DFT results

Q: What does GAM give for Fe5Ag4Ni (Pmmm) (remark: doubtful: it includes the strain energy of another functional's geometry)?
A: The heat of formation is 0.44 eV per atom.

Task: estimate the PBEsol result for TiNiAl2 (P3m1, no. 156).
Answer: near-Fermi-level density of states (DOS, window half-width ≈ 0.4 eV) 0.674 states/eV per atom

Task: estimate the PBEsol result for ordered Cd0.5Zn0.5S (P-4m2, no. 115).
Answer: cell volume per atom 21.8 Å3/atom

Task: estimate the OFR2 result for Ti7Cr6 (R-3m, no. 166).
Answer: calculated electronic band gap 0.00 eV

Q: What does r2SCAN+SOC give for a neutral vacant C site (next to 1 Ta and 5 Ti) in TaTi3C4 (Cmmm, no. 65) (48 atoms per supercell, pure elements as reference) (remark: doubtful: it includes the strain energy of another functional's geometry)?
A: The formation energy E_f is 0.97 eV.

Task: estimate the r2SCAN result for a substitutional Mg impurity at the Au site in Ba3Au2Zn2As4 (P-3m1, no. 164) (on 1 of 6 sublattice sites) (remark: doubtful).
Answer: total magnetic moment per cell 0.335 μ_B and maximum spin magnetic moment on a single atom 0.007 μ_B

Task: estimate the HSE06 result for the (010) surface of V3WRu2 (Cmmm) (12.7 Å film).
Answer: electron work function 4.91 eV

Task: estimate the HSE06 result for BaAgI3(001) (C2/m, no. 12) (slab thickness = 20.3 Å).
Answer: mean nearest-neighbour distance 2.970 Å, z_max − z_min of the slab's atomic positions 18.41 Å and minimum atomic pair distance r_min 2.799 Å

Task: estimate the LDA result for a neutral Al vacancy in RbKAlF5 (Pmmm) (32-atom cell).
Answer: total magnetic moment per cell 2.997 μ_B and maximum spin magnetic moment on a single atom 0.517 μ_B

Q: What does PBEsol+SOC give for LiCo2O4 (Fd-3m, no. 227)?
A: The near-Fermi-level density of states (DOS, window half-width ≈ 0.4 eV) is 0.768 states/eV per atom, the maximum spin magnetic moment on a single atom is 0.416 μ_B and the largest single-atom μ_orb (magnitude) is 0.055 μ_B.

Q: What does r2SCAN give for a neutral vacant Se site in Y2CuSe (P21/m, no. 11) (32-atom simulation cell)?
A: The average nearest-neighbor outward relaxation at the defect site is -0.048 Å and the largest displacement magnitude among host-lattice atoms is 0.077 Å.

Task: estimate the r2SCAN result for Co3Cu (R-3m, no. 166).
Answer: near-Fermi-level density of states (DOS, window half-width ≈ 0.2 eV) 0.687 states/eV per atom, Fermi-surface average of vF 4.201 10⁵ m/s, spin polarization near EF -61.73 % and maximum spin magnetic moment on a single atom 1.905 μ_B

Q: What does PBEsol give for K2H2SeS (P1, no. 1)?
A: The energy relative to the composition-weighted average of KHSe and KHS in their Cc forms is 0.738 meV atom⁻¹.

Q: What does mBEEF give for a substitutional Pt impurity at the Ir site (4-fold site) in Mg2Ir5AlB2 (P4/mbm, no. 127) (on 1 of 20 sublattice sites) (remark: doubtful: it includes the strain energy of another functional's geometry)?
A: The ΔE_sub is -0.18 eV.

Task: estimate the rVV10 result for a two-dimensional structure of BiGaSnTe (R3m, no. 160) (1-layer slab) (remark: doubtful).
Answer: electron affinity 4.15 eV

Task: estimate the PBEsol result for Mn2PdPtTe8 (C2/m).
Answer: heat of formation -0.27 eV per atom

Q: What does HSE06+BSE give for pyrochlore scandium disilicate?
A: The Eb (lowest direct exciton) is 0.940 eV, the energy of the first bright exciton is 4.924 eV and the n(589 nm) with excitonic effects is 2.004.
Experimentally, Sc2Si2O7 (thortveitite, C2/m) has a refractive index of 1.809 (single crystal, at 589 nm, greatest principal value).

Q: What does r2SCAN give for a substitutional O impurity at the N site (4-fold site) in sodium azide (R-3m, no. 166) (on 1 of 39 sublattice sites) (remark: doubtful: the cell's symmetry or starting geometry may have kept it from a lower structure)?
A: The average distance from the dopant site to its nearest neighbor is 1.254 Å.

Task: estimate the optB88-vdW result for TiNbMo(11-20) (P3m1, no. 156) (slab thickness = 6.7 Å) (remark: doubtful: it includes the strain energy of another functional's geometry).
Answer: E_surf 2.47 J m⁻²

Task: estimate the r2SCAN result for tetragonal palladium(II) fluoride(001) (slab thickness = 6.9 Å).
Answer: near-Fermi-level density of states (DOS, window half-width ≈ 0.2 eV) 0.781 states/eV per atom

Q: What does PBEsol+DMFT give for a neutral vacant Mn site in lambda-manganese dioxide (24-atom simulation cell) (remark: not the ground state)?
A: The long-time d-shell moment in the paramagnet (maximum over sites) is 2.920 μ_B and the largest instantaneous d-electron local moment is 3.142 μ_B.

Q: What does PBEsol give for Ru substituting for Cu in triclinic CuWO4 (P-1) (1 in 4) (remark: not the ground state)?
A: The near-Fermi-level density of states (DOS, window half-width ≈ 0.4 eV) is 0.434 states/eV per atom, the spin polarization near EF is -61.49 %, the total magnetic moment per cell is 3 μ_B and the maximum spin magnetic moment on a single atom is 0.839 μ_B.

Task: estimate the vdW-DF2 result for a substitutional Pb impurity at the Sc site (3-fold site) in Sc2Ge3S3Te3 (R3m, no. 160) (on 1 of 6 sublattice sites).
Answer: near-Fermi-level density of states (DOS, window half-width ≈ 0.4 eV) 0.183 states/eV per atom

Task: estimate the EAM (force field) result for Ti3Mo3Al2(10-10) (R32, no. 155) (slab thickness = 10.2 Å).
Answer: E_surf 1.41 J m⁻²

Task: estimate the AM05 result for the (110) surface of Pd7SnP2 (Fmmm) (5.9 Å film).
Answer: near-Fermi-level density of states (DOS, window half-width ≈ 0.2 eV) 0.460 states/eV per atom

Task: estimate the HSE06 result for NbMo2Pt2Si6 (Cm).
Answer: calculated electronic band gap 0.00 eV

Task: estimate the PBEsol result for IrRhZn4Si2(11-20) (P-6m2, no. 187) (slab thickness = 6.0 Å) (remark: doubtful).
Answer: near-Fermi-level density of states (DOS, window half-width ≈ 0.2 eV) 0.475 states/eV per atom

Task: estimate the rVV10 result for a substitutional Bi impurity at the Zr site in zirconium pentatelluride (Cmcm, no. 63) (on 1 of 6 sublattice sites) (remark: doubtful).
Answer: ΔE_sub 3.36 eV

Q: What does HSE06 give for Sc3As2 (Pnma, no. 62) (remark: doubtful: it includes the strain energy of another functional's geometry)?
A: The heat of formation is -1.34 eV per atom.

Q: What does MACE-MPA-0 (machine-learned potential) give for Cu2CdGeSe3S (Cm, no. 8)?
A: The cell volume per atom is 23.0 Å3/atom.

Q: What does BEEF-vdW give for Sc2Co3Cu2Au2 (Fmm2, no. 42)?
A: The near-Fermi-level density of states (DOS, window half-width ≈ 0.4 eV) is 0.695 states/eV per atom, the spin polarization near EF is -29.44 % and the maximum spin magnetic moment on a single atom is 1.358 μ_B.

Q: What does BEEF-vdW give for HfFe2Al (P4/mmm, no. 123)?
A: The heat of formation is -0.32 eV per atom.